First-principles data

- RbNaTeBr6 (P312): r2SCAN (remark: doubtful) hole effective mass (harmonic mean over directions) 4.875 m0
- BeMgP4PbSn (I-4, No. 82): mBEEF hole effective mass (harmonic mean over directions) 0.254 m0
- Ag2AsCsPRb3 (Pm, No. 6): HLE16 (remark: doubtful) hole effective mass (harmonic mean over directions) 3.223 m0
- NiC4N2H8O4 (C2/m), sheet, 2 layers: HSE06 hole effective mass (harmonic mean over directions) 0.949 m0, maximum local spin moment 1.734 Bohr magnetons